Simulation summary

HSE06 on r²SCAN+rVV10 geometries gives a free-standing (001) film of 2 cation layers cut from tetragonal (P42/nmc) Hf0.5Zr0.5O2 (indexed on a 3.6 × 3.6 × 5.2 Å cell, Hf and Zr in alternate planes, bare, held to its symmetry) (remark: not checked against measurements; keeps its phase only while its symmetry is held) a surface energy (mean of both faces) of 1.18 J/m², an energy relative to the bulk monoclinic (P21/c) phase of 1069.0 meV per cation and a magnitude of the difference between its faces' vacuum levels of 0.00 eV.

one-shot HSE06 on r²SCAN+rVV10 orbitals and geometries gives an unsupported 8-cation-layer HfO2 (100) slab cleaved from the tetragonal P42/nmc phase (H2O adsorbed on both surfaces at 4 per 37 Å² each, indexed to lattice parameters 3.6, 3.6 and 5.2 Å) (remark: the same calculation in r2SCAN+rVV10 missed its lab check; it may have no barrier to the lower form; only metastable) a surface energy (mean of both faces, relative to the crystal and free H2O at 0 K) of -0.40 J/m².